Calculated properties

Within r2SCAN+rVV10//rev-vdW-DF2, IrCl2* + H* → IrCl* + HCl* on the Si-terminated IrSi(011) surface (b < a < c) (remark: this method puts whole depositions too far uphill) is found to have a ΔE of reaction with adsorbates at infinite separation of 1.08 eV.

Within ωB97M-V/SMD//B3LYP-D4, H3PO4 + SiH(SiH3)3 = Si(SiH3)3(OP(O)(OH)2) + H2 (aqueous, forward reaction) (un-ionized molecules at 1 M in pure water, without explicit solvation) (remark: checked against only a few measurements) is found to have a ΔG at 25 °C of -34.2 kJ/mol and an electronic reaction energy of -41.8 kJ/mol.